Calculated properties

Task: estimate the DFT (r2SCAN) result for NbZr2TiN4 (P4/mmm).
Answer: volume per atom 11 Å^3/atom